DFT results

Task: estimate the r²SCAN with HSE06 band edges result for N<sub>O</sub> in terbium tantalate (space group C2/c) (Wyckoff site 8f, x = 0.24, y = 0.47, z = 0.21, optimal growth conditions for forming this defect).
Answer: formation energy with the Fermi level at midgap 1.39 eV

Task: estimate the r²SCAN with HSE06 band edges result for Cl<sub>O</sub> in K<sub>4</sub>(H<sub>2</sub>P<sub>2</sub>O<sub>7</sub>)<sub>2</sub>·H<sub>2</sub>O (space group C2/c) (at (0, 0.5, 0.25), Wyckoff 4e, for the growth condition that minimizes the defect's E<sub>f</sub>).
Answer: formation energy with the Fermi level at midgap 1.28 eV

Task: estimate the r²SCAN with HSE06 band edges result for Mg<sub>Sc</sub> in copper scandium sulfide CuScS<sub>2</sub> (space group P3m1) (Δμ at the growth limit of lowest defect ΔH<sub>f</sub>).
Answer: formation energy with the Fermi level at midgap -0.08 eV

Q: What does r²SCAN with HSE06 band edges give for Sr vacancy in SrBi2Nb2O9 (space group Cmc21) (in the growth that favours it most) (remark: further charges may be stable)?
A: The formation energy with the Fermi level at midgap is 1.35 eV.

Task: estimate the r²SCAN with HSE06 band edges result for La vacancy in La2O2(SO4) (space group C2/c) (in the growth that favours it most).
Answer: formation energy with the Fermi level at midgap 0.49 eV

Q: What does r²SCAN with HSE06 band edges give for S<sub>In</sub> in yttrium indium sulfide YIn<sub>3</sub>S<sub>6</sub> (space group P2<sub>1</sub>/m) (at (0.6, 0.25, 0.17), Wyckoff 2e, for the growth condition that minimizes the defect's E<sub>f</sub>)?
A: The formation energy with the Fermi level at midgap is 1.18 eV.

Q: What does r²SCAN+rVV10 with HSE06 band edges give for interstitial Sr in Sr3Al2As4 (space group C2/c) (in the growth that favours it most)?
A: The formation energy with the Fermi level at midgap is 3.19 eV.

Task: estimate the r²SCAN with HSE06 band edges result for N<sub>Se</sub> in ordered BeTe<sub>0.6</sub>Se<sub>0.4</sub> (space group I-4m2) (Δμ at the growth limit of lowest defect ΔH<sub>f</sub>).
Answer: formation energy with the Fermi level at midgap 1.39 eV

Task: estimate the r²SCAN+rVV10 with HSE06 band edges result for Al<sub>Zn</sub> in ordered Mg<sub>0.25</sub>Cd<sub>0.5</sub>Zn<sub>0.25</sub>Te (space group I-4) (Δμ at the growth limit of lowest defect ΔH<sub>f</sub>).
Answer: formation energy with the Fermi level at midgap -0.07 eV

Task: estimate the r²SCAN with HSE06 band edges result for interstitial Ba in Ba2Ge (space group Pnma) (in the growth that favours it most) (remark: further charges may be stable).
Answer: formation energy with the Fermi level at midgap 1.61 eV

Task: estimate the r²SCAN+rVV10 with HSE06 band edges result for Vac<sub>Tb</sub> in potassium terbium sulfide KTbS<sub>2</sub> (space group R-3m) (Δμ at the growth limit of lowest defect ΔH<sub>f</sub>) (remark: further charges may be stable).
Answer: formation energy with the Fermi level at midgap 2.61 eV

Task: estimate the r²SCAN+rVV10 with HSE06 band edges result for As<sub>Se</sub> in HgInAsSe (space group R3m) (Δμ at the growth limit of lowest defect ΔH<sub>f</sub>).
Answer: formation energy with the Fermi level at midgap 0.71 eV

Q: What does r²SCAN with HSE06 band edges give for P<sub>In</sub> in CuAu-ordered In<sub>0.5</sub>Ga<sub>0.5</sub>P (space group P-4m2) (Δμ at the growth limit of lowest defect ΔH<sub>f</sub>)?
A: The formation energy with the Fermi level at midgap is 1.73 eV.

Task: estimate the r²SCAN with HSE06 band edges result for Li<sub>Ca</sub> in calcium fluoride (space group Pnma) (Δμ at the growth limit of lowest defect ΔH<sub>f</sub>).
Answer: formation energy with the Fermi level at midgap -1.63 eV

Q: What does r²SCAN with HSE06 band edges give for Li<sub>Sr</sub> in rock-salt strontium oxide (Δμ at the growth limit of lowest defect ΔH<sub>f</sub>) (remark: further charges may be stable)?
A: The formation energy with the Fermi level at midgap is 0.49 eV.

Q: What does r²SCAN with HSE06 band edges give for Al<sub>i</sub> in B-tantalum pentoxide (Δμ at the growth limit of lowest defect ΔH<sub>f</sub>) (remark: further charges may be stable)?
A: The formation energy with the Fermi level at midgap is -3.70 eV.

Task: estimate the r²SCAN with HSE06 band edges result for Mg<sub>Ga</sub> in barium gallium tin hydride BaGaSnH (space group P3m1) (chemical potentials set by the host's decomposition products).
Answer: formation energy with the Fermi level at midgap 0.31 eV

Task: estimate the r²SCAN with HSE06 band edges result for O vacancy in SiO2 (space group C2221) (site 8c at 0.16 0.22 0.95, in the growth that favours it most) (remark: further charges may be stable; From another starting structure this defect rearranged the whole cell, so a lower form exists, its energies are upper limits, and its levels may be wrong).
Answer: formation energy with the Fermi level at midgap 1.10 eV

Task: estimate the r²SCAN with HSE06 band edges result for Vac<sub>F</sub> in BaCuSeF (space group P4/nmm) (Δμ at the growth limit of lowest defect ΔH<sub>f</sub>).
Answer: formation energy with the Fermi level at midgap 1.96 eV

Q: What does r²SCAN with HSE06 band edges give for K vacancy in KPt2S3 (space group R-3m) (in the growth that favours it most) (remark: further charges may be stable)?
A: The formation energy with the Fermi level at midgap is 0.36 eV.

Task: estimate the r²SCAN with HSE06 band edges result for Cl<sub>O</sub> in orthorhombic lutetium molybdate (Wyckoff 8d, x = 0.17, y = 0.36, z = 0.21, optimal growth conditions for forming this defect).
Answer: formation energy with the Fermi level at midgap 0.50 eV

Task: estimate the r²SCAN with HSE06 band edges result for Sr on Ag's site in AgAl3As2Se2 (space group P-4m2) (in the growth that favours it most).
Answer: formation energy with the Fermi level at midgap 1.82 eV

Task: estimate the r²SCAN with HSE06 band edges result for Tl<sub>Pb</sub> in lead uranate (space group Pbcm) (Δμ at the growth limit of lowest defect ΔH<sub>f</sub>).
Answer: formation energy with the Fermi level at midgap 0.40 eV

Q: What does r²SCAN with HSE06 band edges give for Vac<sub>Mg</sub> in ordered Mg<sub>0.5</sub>Zn<sub>0.5</sub>Se<sub>0.5</sub>S<sub>0.5</sub> (space group R3m) (Δμ at the growth limit of lowest defect ΔH<sub>f</sub>)?
A: The formation energy with the Fermi level at midgap is 1.54 eV.